Calculated properties

| Formula | Symmetry | Theory | Remark | Mean electron mass [m_e] |
|---|---|---|---|---|
| RbCdYBrCl5 | P1 | GGA-PBEsol | - | 0.67 |
| Ba2PbSrO4 | P4/mmm | GGA-PBEsol | doubtful | 0.36 |
| RbNa2Sc3Se6 | Cm | TASK | doubtful | 0.95 |
| InAsO4 | I-4 | MGGAC | - | 0.52 |
| CdSnS₂ | P-3m1, trigonal | r²SCAN | - | 0.28 |
| HfLiCsF₆ | P312, trigonal | MVS | - | 0.62 |
| HgK₂Se | Fm-3m, cubic | mTASK | doubtful | 0.60 |
| ZrAuAl | F-43m | GGA-PBEsol | - | 0.30 |
| HgCu₂GeS₂Se₂ | Fmm2, orthorhombic | r²SCAN | doubtful: the gap is so narrow that the bands may be inverted | 0.07 |
| HgZn4S5 | I-4m2 | r²SCAN | - | 0.18 |
| Li2ReBr6 | R-3 | rVV10 | not the ground state; doubtful | 1.74 |
| Zr₃Pb₄O₁₀ | I4/mmm, tetragonal | mTASK | - | 0.45 |